Simulation summary

r²SCAN run on Σ13 (320)[001] symmetric tilt grain boundary in fcc Cu, 0 K tensile test along the boundary normal without Poisson contraction, 50-site bicrystal, smallest width 3.6 Å, boundary separation 13 Å, cutoff energy 450 eV, strain referenced to the pristine bicrystal length, tensile positive finished: normal stress at 13.5% strain = 15.3 GPa, normal stress at 15% strain = 15.2 GPa